First-principles data

DFT (PBEsol) gives NiSiAs [F4̄3m] (remark: without LO-TO splitting) a highest phonon wavenumber at q = 0 (without LO–TO splitting) of 233 1/cm. r2SCAN meta-GGA gives MoO3 [Pm-3m] (on the lattice of ReO3) an average nearest-neighbour interatomic distance of 1.883 Å and a Mo-site bond length averaged over the 6 nearest neighbours of 1.883 Å.